Computed values

## atomic H on Me-amd-precovered (3.1 nm⁻²) Ru(0001), 1.59 nm² cell, Me-amd: N,N'-dimethylacetamidinate
RPBE//rev-vdW-DF2 results
remark: the same calculation in rev-vdW-DF2 missed its lab check on clean surfaces
formation energy relative to H2(g): -0.38 eV

## second transition structure along the aqueous reaction pathway for F⁻-mediated Si–O scission in SiO2 modeled as a Si(OH)2F-OSiH3 cluster, 4 further explicit waters, etchant at 1 mol/L, associative path; at this point: Si-O breaks
B3LYP-D4/C-PCM results
Si-O bond distance (bond to the leaving group): 2.614 Å
imaginary frequency magnitude: 105 cm⁻¹

## 2×1-reconstructed Si0.5Ge0.5(100) surface, one H per dimer atom, etch step H2O2(g) → H2O (near the surface, with no covalent bond to it) + O (on the site's own Ge and its neighbour Si), with the surface's Ge-Si (the named bond) parted (the first reaction of H2O2 near the Ge-Si dimer bond of (*Si)2(*SiH)GeH), near the site: one Si atom starts bonded to H at 1.49, Ge at 2.38, Ge at 2.39, Ge at 2.44 Å, 1.22 nm² cell
rev-vdW-DF2//r2SCAN+rVV10 results
remark: not checked against measurements; one random arrangement of the alloy
E_ads of the reactant prior to reaction (more negative = stronger binding): -0.22 eV
reaction energy referenced to the separated reactants: -4.46 eV

## missing nitrogen atom with 2 added hydrogen atoms near the interface of Si3N4 with the polar faces of GaN, 1.4 Å into the GaN from interface 1, the Ga face, (0001), of GaN against Si3N4
r2SCAN results
remark: one site in one model; the passivant doesn't stay bonded at the defect; its depth differs with its charge; not checked against measurements
passivation energy gain relative to 2 free H atoms (positive = bound), for charge +3 both with and without the added atoms: 7.34 eV
passivation energy gain relative to 2 free H atoms (positive = bound), for charge +2 both with and without the added atoms: 5.77 eV
binding energy relative to 2 atomic H (positive if bound), E_F = 0 at the GaN VBM: 7.14 eV
E_b relative to 2 isolated H atoms (E_b > 0 if bound), E_F at midgap of GaN: 4.78 eV

## wurtzite AlN, Mg_Al–H_i pair, net spin 0 μB at charge 0 and 1 μB at charge -1, in a metastable form at charge -1
r2SCAN results
remark: one charge is never the lowest (negative U); one vibration describes it poorly; from an extrapolated curve; such barriers missed their lab check, and real ones can be far lower
classical barrier to electron trapping by the defect in charge state 0, from configuration-coordinate curves: 0.59 eV
Marcus barrier for conduction-band electron capture by the 0 charge state: 0.49 eV

## H_i in a-In-Ti-O (In:Ti = 5:1), 155-atom sample no. 6, Fermi level at the conduction band minimum, against ½H2
r2SCAN results
remark: a learned potential made the glass; the activation energy is too high, to judge by measurements on In-Ga-Zn oxides
formation plus migration energy for long-range diffusion, from the lowest-energy site, charge state +1: 0.10 eV

## GaInO4Zn [P2/m, No. 10], Li_Zn–Sn_Ga pair, Ga and Zn ordered in rows, charge +1, spin 1/2, about C1 symmetry, nucleus: Li with 4 O at 1.91 to 2.14 Å, part of the defect, 2.14 Å from the atom with the most spin
PBEsol on HSE06 geometries results
⁷Li isotropic hyperfine coupling constant: -1.67 MHz
lithium-7 axial hyperfine parameter (A∥ − a_iso)/2: 1.09 MHz
nuclear quadrupole coupling constant of lithium-7: -0.10 MHz
N↑ − N↓ in the atom's Voronoi cell: -0.002 electrons

## H-covered Ge(110) with one adatom bound to each topmost Ge, etch step (*Ge)GeH3 → *GeH + GeH2(g) (GeH2 leaving; once the site has reacted with 2 H2), 1.36 nm² cell
HSE06-D3(BJ)//r2SCAN+rVV10 results
remark: its k-points omit Γ, so the gap may be too wide
calculated band gap of the thin slab before the reaction step, including surface states: 2.48 eV
energy of the highest occupied state of the initial slab, referenced to vacuum: -5.16 eV
vacuum-referenced lowest unoccupied eigenvalue of the slab prior to the step: -2.68 eV

## ferroelectric o-phase (Pca21) Hf0.5Zr0.5O2 (001) layer between two grounded O-terminated RuO2 (100) contacts, 8 cation planes thick, ordered alloy, rutile RuO2 strained to fit the film, abrupt single-domain model, polarization counted from cubic fluorite, with 1/2 O added and 1/2 H added for each outermost cation at its top interface, at the bottom electrode
spin-polarized r2SCAN+rVV10 on geometries relaxed without spin results
remark: the same calculation in r2SCAN+rVV10 missed its lab check; sensitive to spin; includes any change in the interface's bonding
electron barrier change ΔΦ_n upon polarization switching (away from the electrode minus toward it): 1.71 eV

## diffusion of O in bulk bcc Nb
PBEsol results
remark: the same calculation in r2SCAN missed its lab check
energy of substitutional O relative to the lowest-energy O configuration there: 1.99 eV
energy penalty for interstitial occupancy by O relative to its most stable state there: 0.00 eV

## clean Si(111)-(2×2) adatom–rest-atom surface, Cl atom (bonded to Si of the surface) of reacted HCl (split into Cl (on Si) and H (on Si)), coverage 0.65 per nm²
HSE06 ΔSCF on r2SCAN+rVV10 geometries results
remark: not checked against measurements; the real surface's full reconstruction is left out; other products may be lower
Cl 2p3/2 core-electron binding energy shift (ΔCEBE) relative to Cl bound to H in an isolated HCl molecule: -3.68 eV

## CoSi2 [Fm-3m, No. 225], cleavage through a sheet of Sc on Co sites in the (111) plane, fluorite-type structure, 2.05 Sc per nm² or 1 per 4 primitive cells of the plane, neutral cell, cut between atomic planes 1.53 Å apart, with Si outermost on both sides, with Sc on the relaxed surface after cleaving
r2SCAN results
WF (of the face with Sc): 4.46 eV

## perovskite SrHfO3 with 1 La and 1 Li both substituting for Sr per 8 formula units, lowest arrangement found, stress-free, space group Pm, pseudocubic axes a ≤ b ≤ c
PBEsol results
remark: not checked against measurements; includes local shifts around the defects
average a-axis polar displacement of hafnium atoms: 0.027 Å
average b-axis polar displacement of hafnium atoms: 0.000 Å
mean polar displacement Δ_Hf along c: 0.043 Å
P_ion (formal charges): 11.7 μC cm⁻²

## the gas-phase dissociative ionization e⁻ + Co(MeCp)(C4H6) → Co(C4H6)⁺ + MeCp + 2 e⁻, ligand: butadiene
B2GP-PLYP-D3(BJ)//ωB97X-D3(BJ) results
remark: not checked against measurements
E_th (thermochemical, 0 K): 11.23 eV

## a-GaZnO (Ga:Zn = 1:2), Zn atom (bonded to 4 O; 3.56 Å from the defect) at an O vacancy holding two H (charge +2; as one H on metal and a hydroxyl; the missing O was bonded to 2 Ga and 1 Zn; nearest metals Ga at 1.9 Å, Ga at 1.9 Å, Ga at 2.9 Å, Zn at 3.0 Å and Zn at 3.3 Å)
r2SCAN results
remark: such values missed their lab check; a learned potential made the glass
⁶⁷Zn C_Q: 26.3 MHz
quadrupolar asymmetry: 0.88

## a-InGaO (In:Ga = 3:1), O atom (bonded to 1 In and 2 Ga; 3.26 Å from the defect) at interstitial H (charge -1; as a hydroxyl; nearest metals In at 2.5 Å, In at 2.5 Å, In at 2.6 Å, In at 2.8 Å and In at 3.2 Å)
r2SCAN results
remark: such values missed their lab check; a learned potential made the glass; metals trap two of the electrons, and in HSE06 such forms are almost never as stable as charge +1; includes a lasting rearrangement of the glass
NQCC C_Q for ¹⁷O: 6.22 MHz
quadrupolar asymmetry: 0.16

## amorphous As2Se3, reaction As-As + HF → As-F + H-As of one molecule with one As-As bond, at one 2.57 Å bond picked for a low transition state, with the attacked As bonded to 2 Se and 1 As, and the leaving As to 2 Se and 1 As at angles of 93° and 104° to the bond
r2SCAN+rVV10 results
remark: this method missed its lab check on reaction energies; a learned potential made the glass
reaction free energy ΔG (T = 25 °C, p = 1 bar for each gas): 0.58 eV
reaction free energy ΔG (T = 400 °C, p = 1 bar for each gas): 1.11 eV
reaction free energy ΔG (T = 900 °C, p = 1 bar for each gas): 1.79 eV

## Si2H6(ads) → 2 SiH3(ads) on Ir(111) with 7.8 preadsorbed Cl atoms per nm², 1.03 nm² cell
optB88-vdW//rev-vdW-DF2 results
remark: not checked against measurements; the layer rearranges into a higher form than its reference, and a lower one may exist; a pose with a barely broken bond is lower; an adsorbed state may be short-lived; it may split as it lands; a bond is so stretched that an adsorbate may be little more than its pieces; the search may have missed a lower arrangement of the layer
Δ_rE for separately adsorbed species: -1.92 eV

## β-phase Si3N4(0001) at coverages of 6.0 NH2 nm⁻² and 6.0 NH nm⁻², reaction N-H* + SiH3Cl → N-SiH3* + HCl (first ligand exchange), 1.50 nm² cell
transition-state theory on r2SCAN+rVV10 results
remark: this method missed its lab check on barriers; the products lie above the transition state
log10 of the gas-surface reaction rate per available site (s⁻¹) at a reactant partial pressure of 1 Torr and 100 °C: 1.2
log10 of the gas-surface reaction rate per available site (s⁻¹) at a reactant partial pressure of 1 Torr and 200 °C: 1.2
log10 of the gas-surface reaction rate per available site (s⁻¹) at a reactant partial pressure of 1 Torr and 300 °C: 1.1
log10 of the gas-surface reaction rate per available site (s⁻¹) at a reactant partial pressure of 1 Torr and 400 °C: 1.1
decimal log of the rate constant in s⁻¹ for passing the barrier from an intermediate at 100 °C: 6.6
decimal log of the rate constant in s⁻¹ for passing the barrier from an intermediate at 200 °C: 7.8

## solid Bi(C7H14NS2)3 (C7H14NS2 has SMILES CCCCN(CC)C(=S)[S-]), molecular crystal, space group P-1, 2 formula units per primitive cell
PBE0-D4//rev-vdW-DF2 results
remark: the same calculation in rev-vdW-DF2 missed its lab check on differences between like compounds
molar sublimation enthalpy Δ_subH_m(298 K): 230.8 kJ mol⁻¹

## C2SiTi3 [P63/mmc, No. 194], vanadium diffusion by exchange with a vacancy, on Si's site, paired with a vacancy of Si
r2SCAN results
remark: this method missed its lab check
activation energy of diffusion at a fixed vacancy concentration: 1.11 eV

## a-InGaO (In:Ga = 1:1), In atom (neighbours O at 2.15, 2.15, 2.16, 2.26, 2.30 and 2.37 Å; nearest metal Ga at 3.04 Å; 3.56 Å from the defect) at interstitial H (charge +1; as a hydroxyl; nearest metals Ga at 2.4 Å, Ga at 2.4 Å, In at 2.8 Å, In at 2.9 Å and Ga at 3.0 Å)
HSE06 on r2SCAN geometries results
remark: such values missed their lab check, which had only other elements; a learned potential made the glass; includes a lasting rearrangement of the glass
¹¹⁵In quadrupolar coupling constant C_Q: 138 MHz
quadrupolar asymmetry: 0.82

## AsIn [F-43m, No. 216], under a constant hydrostatic pressure of 4 GPa, in tension along [100], other stresses relaxed, stress and strain counted from the hydrostatic state
PBEsol results
remark: not checked against measurements; in r2SCAN an instability sets in before the peak
ideal tensile strength (first maximum of the true stress): 14.2 GPa
engineering tensile strain at peak stress: 27.5 %

## antimony-doped TiO2 in the anatase (I41/amd) structure (Sb on 3.12% of Ti sites, 9.1×10²⁰ Sb atoms per cm³), periodic array of neutral dopants, at the undoped r2SCAN lattice, no spin-orbit coupling
LAK on r2SCAN geometries results
remark: not checked against measurements
number of free electrons per dopant atom: 1